First-principles data

When tetragonal Mg$_5$Ga$_2$Bi in I4/mcm is calculated with r2SCAN meta-GGA, the wavelength (dip in reflectance) is 670 nm and the reflectance (dip in reflectance) is 60 %.
We ran r2SCAN meta-GGA on monoclinic Zr$_6$C$_2$ON$_3$ in C2/m and found that its wavelength (dip in reflectance) is 400 nm and its reflectance (dip in reflectance) is 14 %.
When hexagonal HfSnAs$_2$ in P$\bar{6}$m2 is calculated with r2SCAN meta-GGA, the wavelength (dip in reflectance) is 580 nm and the reflectance (dip in reflectance) is 49 %.
We ran r2SCAN meta-GGA on tetragonal Ti$_4$PdAl in P4/mmm and found that its wavelength (dip in reflectance) is 410 nm and its reflectance (dip in reflectance) is 45 %.
When orthorhombic BaMgPtGa$_2$ in Imm2 is calculated with r2SCAN meta-GGA, the wavelength (dip in reflectance) is 420 nm and the reflectance (dip in reflectance) is 44 %.
We ran r2SCAN meta-GGA on cubic ZrTiCoIr in F$\bar{4}$3m and found that its wavelength (dip in reflectance) is 670 nm and its reflectance (dip in reflectance) is 42 %.
We ran r2SCAN meta-GGA on tetragonal Sr$_3$Rh$_2$O$_7$ in I4/mmm and found that its wavelength (dip in reflectance) is 740 nm and its reflectance (dip in reflectance) is 19 %.
When Hf2Pd2Cu2InGa in P-4m2 is calculated with r2SCAN meta-GGA, the wavelength (dip in reflectance) is 420 nm and the reflectance (dip in reflectance) is 35 %.
We ran r2SCAN meta-GGA on cubic HfNi$_4$Au in F$\bar{4}$3m and found that its wavelength (dip in reflectance) is 420 nm and its reflectance (dip in reflectance) is 40 %.
When orthorhombic lanthanum gold telluride La₂AuTe in Cmcm, #63 is calculated with r²SCAN+rVV10, the wavelength (dip in reflectance) is 450 nm and the reflectance (dip in reflectance) is 22 %.
When Cr3Rh in Pm-3n is calculated with r2SCAN meta-GGA, the wavelength (dip in reflectance) is 410 nm and the reflectance (dip in reflectance) is 57 %.
When orthorhombic Ni$_3$Pd$_2$In$_8$ in Cmmm is calculated with r2SCAN meta-GGA, the wavelength (dip in reflectance) is 610 nm and the reflectance (dip in reflectance) is 48 %.
We ran r2SCAN meta-GGA on rhombohedral Ni$_2$GaAl$_4$ in R$\bar{3}$m and found that its wavelength (dip in reflectance) is 460 nm and its reflectance (dip in reflectance) is 43 %.
We ran r2SCAN meta-GGA on tetragonal Cr$_2$Pt$_8$P in P4/mmm and found that its wavelength (dip in reflectance) is 540 nm and its reflectance (dip in reflectance) is 60 %.
When tetragonal Ba$_2$RhCu$_3$Sb$_4$ in P$\bar{4}$m2 is calculated with r2SCAN meta-GGA, the wavelength (dip in reflectance) is 550 nm and the reflectance (dip in reflectance) is 38 %.
We ran r2SCAN meta-GGA on tetragonal Ca$_2$Ag$_3$Al$_4$Sn in P$\bar{4}$m2 and found that its wavelength (dip in reflectance) is 720 nm and its reflectance (dip in reflectance) is 44 %.